Simulation summary

We ran SevenNet-0 (machine-learned potential) on ScInN2 (space group C2) and found that its mean atomic volume is 12.2 Å^3/atom.
When RbKCd₂F₆ (space group Fm3̄m) is calculated with DFT-PBE, the mean atomic volume is 18.0 Å^3/atom.
We ran MACE-MPA-0 (machine-learned potential) on IrCu (space group Cmmm) and found that its mean atomic volume is 13.7 Å^3/atom.
When W3MoSi8 (space group P2/m) is calculated with DFT (r2SCAN), the mean atomic volume is 13.4 Å^3/atom.
When InGaAlAs3 (space group P3m1) is calculated with GFN1-xTB (tight binding), the mean atomic volume is 23.8 Å^3/atom.
We ran r2SCAN+rVV10 on Ga₂NBr (space group P6̄m2) and found that its mean atomic volume is 21.1 Å^3/atom.
When LaSi6 (space group Cmcm) is calculated with DFT-PBE, the mean atomic volume is 18.8 Å^3/atom.
When SnGe₄SeTe₄ (space group Cm) (+2% equibiaxial strain in (010)) is calculated with DFT-PBEsol, the mean atomic volume is 26.9 Å^3/atom.